First-principles data

La6Gd2O11 (P-3m1) by HSE -> computed least direct gap 1.39 eV
CaSi10N14 (No. 156) by r²SCAN -> formation energy -1.08 eV/atom